Simulation summary

Within r²SCAN, ZnReO3 (zinc rhenium oxide) [R-3, no. 148] (remark: doubtful) is found to have a hole conductivity effective mass (directional harmonic mean) of 1.288 m₀.